Mg4SnGe3N8 (space group P1) by r2SCAN -> mean electronic relative permittivity 4.850, long-wavelength refractive index (mean over directions) 2.202
Sc2InAlGa2N6 (space group Pm, monoclinic) by HSE06 -> energy of formation -0.81 eV/atom
CsKBiF6 (space group P3m1, trigonal) by AM05 -> energy of formation -2.45 eV/atom
CoNiAgIr (space group Pmm2, orthorhombic), uniaxial strain ε = +1% along [010] by PBEsol -> lowest optical phonon at the zone centre (negative if imaginary) 108.1 cm⁻¹